First-principles data

α-quartz SiO2(0001) with 9.7 geminal silanols per nm², etch step (*O)2SiF(OH) + HF(g) + NH3(g) → (*O)2SiF2 + H2O(g) + NH3(g) (HF replacing OH, with NH3 as the proton's relay), 1.44 nm² cell
functional: HSE06-D3(BJ)//r2SCAN+rVV10 with a ωB97M-V cluster correction
remark: r2SCAN+rVV10 missed its lab check on barriers; a higher saddle may lie on the way; the saddle covers only a later part of the step; the saddle may be that of another motion
transition-state energy (relative to the separated reactants): -0.59 eV

clean ruthenium (0001) surface, reaction RuCp2 → C10H9Ru* + H* (by C-H scission; RuCp2 = bis(cyclopentadienyl)ruthenium) at a full inhibitor layer of butanal (bound by butanal → C4H7O* + ½ H2; 3.8 per nm²), surface cell area 1.57 nm²
functional: r2SCAN+rVV10
remark: not checked against measurements; the inhibitors move aside, over an unknown barrier
transition-state energy (relative to the separated reactants): 1.15 eV
activation barrier (from the adsorbed state): 1.87 eV
shift of the transition-state energy by the inhibitor (inhibited less uninhibited surface, each at its best site): 3.23 eV
reaction energy (from the separated reactants to the adsorbed products): -0.24 eV

amorphous Al2O3 film surface with an areal OH density of 7.2/nm², reaction O-H* + WCl5 → O-WCl4* + HCl at a full inhibitor layer of bis(dimethylamino)dimethylsilane (bound by SiMe2(NMe2)2 + H* → SiC4H12N* + C2H7N; 1.8 per nm²), surface cell area 1.11 nm²
functional: r2SCAN+rVV10
remark: not checked against measurements; one patch of a glass that a learned potential made; the slab has a lower form; the top may be a constrained point on the way into the layer
transition-state energy (relative to the separated reactants): -0.36 eV
shift of the transition-state energy by the inhibitor (inhibited less uninhibited surface, each at its best site): 1.04 eV

amorphous Si3N4, surface groups: 4.3 NH2/nm² + 4.3 NH/nm², reaction N-H* + MoCl5 → N-MoCl4* + HCl at a full inhibitor layer of benzenethiol (bound by PhSH + NH2* → C6H5S* + NH3; 3.4 per nm²), less one molecule per cell,, surface cell area 1.16 nm²
functional: optB88-vdW//r2SCAN+rVV10
remark: not checked against measurements; from a constrained structure, not a true saddle; its edge-sharing tetrahedra may be unusually reactive; one patch of a glass that a learned potential made; the slab has a lower form
transition-state energy (relative to the separated reactants): -0.93 eV
activation barrier (from the adsorbed state): 0.47 eV
shift of the transition-state energy by the inhibitor (inhibited less uninhibited surface, each at its best site): 0.09 eV

clean tungsten (110) surface, reaction MoOCl4 → MoOCl3* + Cl* at a full inhibitor layer of butanal (bound by butanal → C4H7O* + ½ H2; 4.0 per nm²), less one molecule per cell,, surface cell area 1.48 nm²
functional: optB88-vdW//r2SCAN+rVV10
remark: not checked against measurements; from a constrained structure, not a true saddle; the inhibitors move aside, over an unknown barrier
transition-state energy (relative to the separated reactants): -3.10 eV
activation barrier (from the adsorbed state): 0.45 eV